DFT results

ordered Cd0.5Zn0.5S [P-4m2] / AM05 (remark: without LO-TO splitting) / maximum zone-center phonon frequency (no LO-TO splitting): 305 cm-1
Co2Fe3Mn [P-3m1] / SevenNet-0 (machine-learned potential) (remark: without LO-TO splitting) / maximum zone-center phonon frequency (no LO-TO splitting): 253 cm-1
ordered MoS0.25Se1.75 [P3m1], (0001) plane strained biaxially by +2% / rev-vdW-DF2 / mean atomic volume: 20.8 Å^3/atom
HfO6Pb2Ru [P4mm] / MACE-MPA-0 (machine-learned potential) / E_form: -1.89 eV atom⁻¹